Computed values

PtCo4 (space group Immm, orthorhombic), in the Co4Ni lattice by HSEsol (remark: doubtful: the cell isn't fully relaxed) => calculated band-gap energy 0.00 eV
Zn5MgTe6 (space group P3m1, trigonal), (10-10) in-plane biaxial strain of +0.8% by GW (G0W0 from PBEsol) => calculated band-gap energy 2.11 eV
RuOF (space group P3m1, trigonal) by rVV10 => calculated band-gap energy 0.00 eV
Al5P3Sb2 (space group R3m) by PBEsol => calculated band-gap energy 0.28 eV
VP4 (space group C2/c, monoclinic), (100) plane strained biaxially by -2.4%, remaining dimensions unchanged by HSE06 => calculated band-gap energy 0.00 eV
rhombohedral FeBiO3, ε_[0001] = -0.5%, uniaxial by PBEsol+SOC => calculated band-gap energy 0.81 eV
ZnSbSe2S (space group P-1, triclinic) by LDA (remark: doubtful: the gap is so narrow that the bands may be crossed or inverted) => calculated band-gap energy 0.14 eV
NiZrSi (space group Pnma, orthorhombic) by LDA => calculated band-gap energy 0.00 eV